Hg₄CdSe₄S(100) surface in Imm2 / r²SCAN / surface formation energy: 0.2 J/m²
scrutinyite (lead dioxide), (010) facet / r²SCAN+rVV10 / surface formation energy: 1.3 J/m²
body-centered cubic lanthanum(100) surface / r²SCAN / surface formation energy: 0.6 J/m²
scheelite SrWO4 in I41/a, (101) surface / r²SCAN / surface formation energy: 0.7 J/m²
Zn₂V₄O₉(001) surface in P1̄ / r²SCAN+U+rVV10 (remark: may be polar) / surface formation energy: 1.3 J/m²
Ti₂Ge₃(010) surface in Cmce / r²SCAN / surface formation energy: 1.4 J/m²
stannite-type copper zinc germanium sulfide(112) surface / r²SCAN+rVV10 (remark: may be polar) / surface formation energy: 0.7 J/m²
K₃O(NO₂) in I4cm, (110) facet / r²SCAN / surface formation energy: 0.3 J/m²
Ti₂HgN(101̄1) surface in P6₃/mmc / GGA-PBEsol / surface formation energy: 1.9 J/m²
Ca₅Ti₂N₆(110) surface in C2/c / r²SCAN / surface formation energy: 1.2 J/m²
AuTa₁₁N₁₂(011̄2) surface in R32 / r²SCAN / surface formation energy: 2.0 J/m²
YPt₈P₂(112̄) surface in C2/m / r²SCAN / surface formation energy: 1.6 J/m²
Sc5SbTe4 in I4/m, (110) surface / r²SCAN / surface formation energy: 0.5 J/m²
InGa3Se4 in P3m1, (11-20) surface / r²SCAN+rVV10 / surface formation energy: 0.8 J/m²
LiPdSi(0001) surface in P6₃/mmc / r²SCAN / surface formation energy: 0.7 J/m²
Y2Ir2O7 in Fd-3m, (111) surface / r²SCAN+rVV10 / surface formation energy: 1.7 J/m²
La₄PtO₈(111) surface in C2/m / r²SCAN+U+rVV10 / surface formation energy: 1.1 J/m²
Au₃₂TeS₁₅(110) surface in P4̄3m / r²SCAN (remark: perhaps lowered by a distortion) / surface formation energy: 0.5 J/m²
HfRh₃B(221) surface in Pm3̄m / r²SCAN+rVV10 / surface formation energy: 2.8 J/m²
Zr₅Sn₃(101̄2) surface in P6₃/mcm / DFT-LDA / surface formation energy: 1.8 J/m²
Li₂CaAu₃(112̄1) surface in P6₃/mmc / r²SCAN / surface formation energy: 0.8 J/m²
Heusler Co₂TiGa(110) surface / r²SCAN / surface formation energy: 2.3 J/m²
TaNb₆In(100) surface in Pm3̄ / r²SCAN / surface formation energy: 2.3 J/m²
VSCl in C2/m, (100) surface / r²SCAN+rVV10 / surface formation energy: 0.1 J/m²